tetragonal Cs9Mn5F24 in No. 139 | r2SCAN+U (remark: the magnetic order is undecided) | max. atomic moment 3.38 Bohr magnetons | volume magnetization μ0M 0.06 T | lowest energy among non-FM spin configurations, referenced to FM -10 meV per magnetic atom
MnPa2O6 in C2/c | r²SCAN (remark: the magnetic order is undecided) | max. atomic moment 4.07 Bohr magnetons | volume magnetization μ0M 0.00 T | lowest energy among non-FM spin configurations, referenced to FM 0.0 meV per magnetic atom
rhombohedral Ni3Cr2O8 in No. 166 | r2SCAN+U (remark: the magnetic order is undecided) | max. atomic moment 1.66 Bohr magnetons | lowest energy among non-FM spin configurations, referenced to FM -7 meV per magnetic atom
orthorhombic MnFeCoAs in No. 63 | r²SCAN | max. atomic moment 3.81 Bohr magnetons | volume magnetization μ0M 0.00 T | magnitude of the spin polarisation P at the Fermi energy 0.0 % | lowest energy among non-FM spin configurations, referenced to FM -19.6 meV per magnetic atom
monoclinic SrCoF5 in No. 15 | r2SCAN+U | max. atomic moment 3.10 Bohr magnetons | volume magnetization μ0M 0.00 T | lowest energy among non-FM spin configurations, referenced to FM -34.8 meV per magnetic atom
monoclinic NpGeSi in No. 9 | r²SCAN | max. atomic moment 3.68 Bohr magnetons | volume magnetization μ0M 0.00 T | magnitude of the spin polarisation P at the Fermi energy 0.0 % | lowest energy among non-FM spin configurations, referenced to FM -25 meV per magnetic atom
monoclinic Ni9O8F2 in No. 12 | r2SCAN+U | max. atomic moment 1.70 Bohr magnetons | lowest energy among non-FM spin configurations, referenced to FM -90.8 meV per magnetic atom
hexagonal EuMoN2 in No. 194 | GGA-PBE | max. atomic moment 6.49 Bohr magnetons | volume magnetization μ0M 1.66 T | magnitude of the spin polarisation P at the Fermi energy 68 % | lowest energy among non-FM spin configurations, referenced to FM 1 meV per magnetic atom
monoclinic Cs3MoF6 in No. 14 | GGA-PBE | max. atomic moment 1.71 Bohr magnetons | volume magnetization μ0M 0.00 T | lowest energy among non-FM spin configurations, referenced to FM 0.0 meV per magnetic atom
CoTiAs2O6 in P42/n | r2SCAN+U | max. atomic moment 2.57 Bohr magnetons | volume magnetization μ0M 0.00 T | lowest energy among non-FM spin configurations, referenced to FM -3 meV per magnetic atom
rhombohedral Na2MnCl6 in No. 146 | r2SCAN+U | max. atomic moment 3.19 Bohr magnetons | volume magnetization μ0M 0.16 T | lowest energy among non-FM spin configurations, referenced to FM 1.1 meV per magnetic atom
triclinic LiV2F7 in No. 2 | r²SCAN | max. atomic moment 1.56 Bohr magnetons | volume magnetization μ0M 0.43 T | lowest energy among non-FM spin configurations, referenced to FM 1 meV per magnetic atom